Simulation summary

Ru4RhAg intermetallic (P-6m2) was studied in PBEsol, where its average volume per atom equals 13.9 Å3/atom.

sodium lithium beryllium antimonide (NaLiBe2Sb2) (P-3m1) was studied in PBEsol, where its incompressibility equals 39 GPa.